Computed values

hydroxylated anatase TiO2 (001) facet with 4.7 singly coordinated OH groups per nm², surface Ti atom (bonded to 5 O, and to F of the adsorbate; 1.6 Å below the adsorbate-free surface's top heavy atom) beside reacted HF (split into F (on Ti) and H (on O)), at a coverage of 0.78/nm² | r²SCAN ΔSCF on r²SCAN+rVV10 geometries (remark: its lab check passed, but had no case like this; the real surface's full reconstruction is left out; its calibration, in a metal, may not carry over; other products may be lower; less sure for a transition metal in a compound) | binding energy E_b of the titanium 2p3/2 level with respect to the vacuum level of the surface without adsorbates (calibrated to one measured line): 463.77 eV
bare TiN(100), surface Ti atom (bonded to 5 N, and to O of the adsorbate; 0.1 Å below the adsorbate-free surface's top heavy atom; one of 2 alike) beside intact adsorbed RuCpEt(CO)2, coverage 0.86 per nm² | RPBE ΔSCF on r²SCAN+rVV10 geometries (remark: its lab check passed, but had no case like this; its calibration, in a metal, may not carry over) | Ti 2p3/2 binding energy (referenced to the Fermi level, calibrated to one measured line): 454.95 eV